Within DFT-r2SCAN, a neutral Ta vacancy in TaNi2 (I4/mmm) (Ta-rich) is found to have a formation energy without structural relaxation of 4.40 eV.

A neutral Sn vacancy in ScZn2Sn (P4/mmm) (Sn-rich) was studied in DFT-r2SCAN, where its formation energy without structural relaxation equals 2.19 eV.

A neutral palladium monovacancy (V_Pd) in pentlandite-type Co8PdS8 (Pd-rich) was studied in DFT-r2SCAN, where its formation energy without structural relaxation equals 1.52 eV.

A neutral lanthanum monovacancy (V_La) in LaScSi (I4/mmm) (La-rich) was studied in DFT-r2SCAN, where its formation energy without structural relaxation equals 3.38 eV.

A neutral zirconium monovacancy (V_Zr) in ZrMoSi (Pnma) (Zr-rich) was studied in DFT-r2SCAN, where its formation energy without structural relaxation equals 4.52 eV.

A neutral platinum monovacancy (V_Pt) in double perovskite La2ZnPtO6 (Pt-rich) was studied in DFT-r2SCAN, where its formation energy without structural relaxation equals 7.71 eV.

A neutral Zr vacancy in Zr3GeO8 (I-42m) (site 4d at 0 0.5 0.25, Zr-rich) was studied in DFT-r2SCAN, where its formation energy without structural relaxation equals 18.46 eV and its change in net magnetisation equals 2 Bohr magnetons.

Within DFT-r2SCAN, a neutral silicon monovacancy (V_Si) in tricopper silicide (Pmmn) (Si-rich) is found to have a formation energy without structural relaxation of 1.36 eV.